Simulation summary

[CHGNet 0.3.0 (machine-learned potential)] vanadium trioxide (V2O3) (space group C2/m), (1 0 0) surface plane, 9.9 Å thick film: surface energy σ = 0.7 J/m²
[PET-MAD-S 1.6 (machine-learned potential)] MgS2 (0 0 1) surface (space group Pa-3), 9.1 Å thick film: surface energy σ = 0.5 J/m²
[HSE] CaH2PbO2Br2 (space group Cm), (010) surface, 7.8 Å film: surface energy σ = 0.3 J/m²
[GGA-PBEsol] TaCuZn2 (space group P4mm), (110) surface, 4.0 Å film: surface energy σ = 1.8 J/m²
[HSE03] Pd5NiGeSi2 (0 1 0) surface (space group Amm2), 22.5 Å thick film (remark: doubtful: it includes the strain energy of another functional's geometry): surface energy σ = 1.4 J/m²
[SevenNet-0 (machine-learned potential)] AuAgCuIn (11-20) surface (space group P3m1), 8.9 Å thick film: surface energy σ = 0.5 J/m²
[DFT-LDA] CaIrNiP2 (1 0 0) surface (space group I-4m2), 7.9 Å thick film (remark: doubtful: it includes the strain energy of another functional's geometry): surface energy σ = 1.3 J/m²
[DFT-LDA] ordered Hf2Sn0.5Ge0.5 (1 0 1) surface (space group P4/mcc), 4.2 Å thick film (remark: doubtful: it includes the strain energy of another functional's geometry): surface energy σ = 2.1 J/m²